Simulation summary

| crystal | space group | system | method | result |
|---|---|---|---|---|
| FeNi5 | Pmmm | (110) surface, 8.0 Å film | DFT (PBEsol) | average nearest-neighbor distance ⟨d_NN⟩ 2.423 angstrom; z_max − z_min of the slab's atomic positions 6.058 angstrom; shortest interatomic distance 2.413 angstrom |
| Hf2N4NbTi | R3m, #160 | (11-20) surface, slab thickness = 6.2 Å | DFT (r2SCAN) | average nearest-neighbor distance ⟨d_NN⟩ 2.063 angstrom; z_max − z_min of the slab's atomic positions 4.953 angstrom; shortest interatomic distance 1.924 angstrom |
| Cl3CsGa | P-1, #2 | (010) surface, slab thickness = 13.3 Å | DFT (PBEsol) | average nearest-neighbor distance ⟨d_NN⟩ 2.476 angstrom; z_max − z_min of the slab's atomic positions 11.59 angstrom; shortest interatomic distance 2.211 angstrom |
| NiTe | I4/m | (100) surface, 4.5 Å film | DFT (r2SCAN) | average nearest-neighbor distance ⟨d_NN⟩ 2.435 angstrom; z_max − z_min of the slab's atomic positions 2.794 angstrom; shortest interatomic distance 2.357 angstrom |
| As4Ga5N | Imm2, #44 | (100) surface, slab thickness = 5.8 Å | DFT (r2SCAN) | average nearest-neighbor distance ⟨d_NN⟩ 2.233 angstrom; z_max − z_min of the slab's atomic positions 4.590 angstrom; shortest interatomic distance 1.868 angstrom |
| Br2GeI2Rb2 | I4/mmm, #139 | (100) surface, slab thickness = 13.6 Å | hybrid DFT (HSE06) | average nearest-neighbor distance ⟨d_NN⟩ 3.044 angstrom; z_max − z_min of the slab's atomic positions 11.20 angstrom; shortest interatomic distance 2.600 angstrom |
| Ba3LaMg4 | P4/mmm, #123 | (110) surface, slab thickness = 11.7 Å | DFT (r2SCAN) | average nearest-neighbor distance ⟨d_NN⟩ 3.498 angstrom; z_max − z_min of the slab's atomic positions 9.818 angstrom; shortest interatomic distance 3.255 angstrom |
| TiMo3 | - | (010) film, about 9 Å thick ({110} on the underlying cubic axes), with Nb for the outermost Ti | DFT (PBEsol) | average nearest-neighbor distance ⟨d_NN⟩ 2.654 angstrom; height difference Δz between the highest and lowest atoms 6.693 angstrom; shortest interatomic distance between a substituted site and the remainder of the film 2.694 angstrom |
| CuNi4 | I4/m, #87 | (110) surface, slab thickness = 11.7 Å | DFT (PBEsol) | average nearest-neighbor distance ⟨d_NN⟩ 2.401 angstrom; z_max − z_min of the slab's atomic positions 10.64 angstrom; shortest interatomic distance 2.339 angstrom |
| Fe4Rh5Zn | P4/mmm, #123 | (110) surface, slab thickness = 8.4 Å | DFT (r2SCAN) | average nearest-neighbor distance ⟨d_NN⟩ 2.530 angstrom; z_max − z_min of the slab's atomic positions 6.576 angstrom; shortest interatomic distance 2.470 angstrom |
| Ga2PdSc4Zn | - | slab model of the (11-20) surface, approx. thickness: 9 Å, orientation: {110} (parent cubic basis), substitution: Al for outermost Ga | DFT (PBEsol) | average nearest-neighbor distance ⟨d_NN⟩ 2.756 angstrom; height difference Δz between the highest and lowest atoms 7.355 angstrom; shortest interatomic distance between a substituted site and the remainder of the film 2.875 angstrom |
| N3ScY2 | P-3m1, #164 | (11-20) surface, slab thickness = 10.0 Å | hybrid DFT (HSE06) | average nearest-neighbor distance ⟨d_NN⟩ 2.188 angstrom; z_max − z_min of the slab's atomic positions 8.408 angstrom; shortest interatomic distance 2.089 angstrom |
| CLa6N2 | P-1, #2 | (001) surface, slab thickness = 8.3 Å | DFT (PBEsol) | average nearest-neighbor distance ⟨d_NN⟩ 2.440 angstrom; z_max − z_min of the slab's atomic positions 5.881 angstrom; shortest interatomic distance 2.351 angstrom |
| Al2CuNi | Fm-3m, #225 | (110) surface, slab thickness = 10.3 Å | DFT (r2SCAN) | average nearest-neighbor distance ⟨d_NN⟩ 2.474 angstrom; z_max − z_min of the slab's atomic positions 8.360 angstrom; shortest interatomic distance 2.406 angstrom |
| IrPTe | - | slab model of the (100) surface, ~10 Å thick, indexed on the ordered crystal's axes, outermost Te replaced by S | DFT (PBEsol) | average nearest-neighbor distance ⟨d_NN⟩ 2.302 angstrom; height difference Δz between the highest and lowest atoms 7.494 angstrom; shortest interatomic distance between a substituted site and the remainder of the film 2.200 angstrom |
| In6PSb5 | C2, #5 | (100) surface, slab thickness = 13.6 Å | DFT (r2SCAN) | average nearest-neighbor distance ⟨d_NN⟩ 2.721 angstrom; z_max − z_min of the slab's atomic positions 11.97 angstrom; shortest interatomic distance 2.548 angstrom |
| InIr8 | I4/mmm, #139 | (110) surface, slab thickness = 11.6 Å | DFT (r2SCAN) | average nearest-neighbor distance ⟨d_NN⟩ 2.655 angstrom; z_max − z_min of the slab's atomic positions 9.621 angstrom; shortest interatomic distance 2.605 angstrom |
| AlCo2Ti | - | slab model of the (100) surface, ~9 Å thick, indexed on the ordered crystal's axes, outermost Al replaced by Ga | DFT (PBEsol) | average nearest-neighbor distance ⟨d_NN⟩ 2.393 angstrom; height difference Δz between the highest and lowest atoms 8.075 angstrom; shortest interatomic distance between a substituted site and the remainder of the film 2.534 angstrom |
| Cu2GaNi3 | Cmmm, #65 | (100) surface, slab thickness = 5.5 Å | DFT (r2SCAN) | average nearest-neighbor distance ⟨d_NN⟩ 2.432 angstrom; z_max − z_min of the slab's atomic positions 3.805 angstrom; shortest interatomic distance 2.385 angstrom |
| BaGa3 | - | slab model of the (10-11) surface, ca. 7 Å thick, outermost gallium exchanged for tin | DFT (PBEsol) | average nearest-neighbor distance ⟨d_NN⟩ 2.880 angstrom; height difference Δz between the highest and lowest atoms 6.410 angstrom; shortest interatomic distance between a substituted site and the remainder of the film 2.819 angstrom |
| In2PtSc | Cmcm, #63 | (001) surface, slab thickness = 15.1 Å | DFT (r2SCAN) | average nearest-neighbor distance ⟨d_NN⟩ 2.778 angstrom; z_max − z_min of the slab's atomic positions 14.36 angstrom; shortest interatomic distance 2.709 angstrom |
| GaIn4Ti5 | P4/mmm, #123 | (110) surface, slab thickness = 6.2 Å | DFT (r2SCAN) | average nearest-neighbor distance ⟨d_NN⟩ 2.872 angstrom; z_max − z_min of the slab's atomic positions 4.532 angstrom; shortest interatomic distance 2.689 angstrom |
| Ba3Ge4 | Immm, #71 | (100) surface, slab thickness = 4.2 Å | DFT (r2SCAN) | average nearest-neighbor distance ⟨d_NN⟩ 2.877 angstrom; z_max − z_min of the slab's atomic positions 2.772 angstrom; shortest interatomic distance 2.400 angstrom |
| B19′ PdTi | - | (010) surface, slab thickness = 11.3 Å | DFT (r2SCAN) | average nearest-neighbor distance ⟨d_NN⟩ 2.649 angstrom; z_max − z_min of the slab's atomic positions 9.016 angstrom; shortest interatomic distance 2.603 angstrom |
| CsNaS2Zn | - | slab model of the (001) surface, ~8 Å thick, indexed on the ordered crystal's axes, outermost S replaced by Se | DFT (PBEsol) | average nearest-neighbor distance ⟨d_NN⟩ 2.623 angstrom; height difference Δz between the highest and lowest atoms 7.582 angstrom; shortest interatomic distance between a substituted site and the remainder of the film 2.289 angstrom |
| SmPt2Ge2 | P4/nmm | (100) surface, 4.3 Å film | DFT (PBEsol) | average nearest-neighbor distance ⟨d_NN⟩ 2.563 angstrom; z_max − z_min of the slab's atomic positions 2.810 angstrom; shortest interatomic distance 2.455 angstrom |
| NdPtIn | P-62m | (10-10) surface, 6.5 Å film | DFT (PBEsol) | average nearest-neighbor distance ⟨d_NN⟩ 2.809 angstrom; z_max − z_min of the slab's atomic positions 5.131 angstrom; shortest interatomic distance 2.727 angstrom |
| Mo2NbTa3 | P4/mmm, #123 | (110) surface, slab thickness = 9.1 Å | DFT (r2SCAN) | average nearest-neighbor distance ⟨d_NN⟩ 2.711 angstrom; z_max − z_min of the slab's atomic positions 6.764 angstrom; shortest interatomic distance 2.659 angstrom |
| BaCu2GaS4 | I-42m, #121 | (100) surface, slab thickness = 15.8 Å | DFT (r2SCAN) | average nearest-neighbor distance ⟨d_NN⟩ 2.373 angstrom; shortest interatomic distance 2.200 angstrom |
| AlY | Pm-3m, #221 | (110) surface, slab thickness = 15.1 Å | DFT (PBEsol) | average nearest-neighbor distance ⟨d_NN⟩ 3.075 angstrom; z_max − z_min of the slab's atomic positions 13.00 angstrom; shortest interatomic distance 3.059 angstrom |
| F2MnO | P2_1/c, #14 | (010) surface, slab thickness = 12.3 Å | DFT (r2SCAN) | average nearest-neighbor distance ⟨d_NN⟩ 1.790 angstrom; z_max − z_min of the slab's atomic positions 11.21 angstrom; shortest interatomic distance 1.271 angstrom |
| Mo2RhV3 | P4/mmm, #123 | (101) surface, slab thickness = 5.7 Å | DFT (r2SCAN) | average nearest-neighbor distance ⟨d_NN⟩ 2.458 angstrom; z_max − z_min of the slab's atomic positions 4.371 angstrom; shortest interatomic distance 2.406 angstrom |